Calculated properties

## NdIr3B2 (P6/mmm), -2.4% uniaxial strain along [11-20]
LDA results
calculated band gap: 0.00 eV

## ZrSi5N8 (Pm)
HSE06@PBE results
calculated band gap: 4.10 eV

## calcium aluminum niobium oxide Ca2AlNbO6 (P4/mmm)
HSE06@PBE results
calculated band gap: 3.05 eV

## ordered Na2Mo0.5W0.5O4 (F-43m), +2.4% uniaxial strain along [110]
PBEsol results
calculated band gap: 4.49 eV

## Ba3B2As4 (P212121), -2% biaxial strain in the (010) plane
HSE06@PBE results
calculated band gap: 1.74 eV

## ordered Cd0.5Zn0.5O (P4/mmm)
vdW-DF-C09 results
calculated band gap: 0.00 eV

## Sn2CGe (P3m1), +2% uniaxial strain along [0001], other dimensions held
PBEsol results
calculated band gap: 0.00 eV

## cadmium zinc tin oxide CdZnSnO4 (Pmma)
HSE06@PBE results
calculated band gap: 1.96 eV

## lead tin titanium oxide Pb2SnTiO6 (R3m)
HSE06 results
calculated band gap: 4.05 eV

## ScLiSTe (Pmm2), -1% biaxial strain in the (001) plane
revTPSS results
calculated band gap: 0.00 eV

## Ta3Pb intermetallic (Pm-3n)
PBEsol results
calculated band gap: 0.00 eV
experiment: band gap 0 eV (a metal, no gap)

## Hf3Zr3C4 (P3m1), on the lattice of Hf3Ti3C4
r2SCAN+rVV10 results
calculated band gap: 0.00 eV